DFT results

Within rev-vdW-DF2, CH3CH2OH(ads) → CH3CH2O(ads) + H(ads) on the Pt(111) surface is found to have a O-H distance in the transition state (breaking bond) of 1.64 Å, a magnitude of the transition state's imaginary frequency (rigid slab) of 416 cm-1, a net Bader charge on the adsorbate in the transition state of -0.11 e and a zero-point correction to the forward barrier of -0.17 eV.

Within r²SCAN-D4/SMD//B3LYP-D4, Sn-O bond breaking in Sn(OH)3-OZn(OH)(H2O)2 by aqueous H3PO4, as a cluster model of an oxide of In, Ga, Zn or Sn (IGZO, ITO and the like) (3 further explicit waters, etchant at 1 mol/L, a path on which the metal first binds the new group) (remark: this method missed its lab check; the change with temperature is unreliable; the metal has fewer neighbors than in many solids, so may react far more easily than its film; the metal may hold too few waters; ωB97M-V's barriers on metals are below measured ones; forms with a further bridge, which can be much lower, were left out) is found to have a log10 of the Eyring rate per bond in s⁻¹ (80 °C, 1 mol/L of etchant) of 6.0 and a log10 of the Eyring rate per bond in s⁻¹ (160 °C, 1 mol/L of etchant) of 7.4.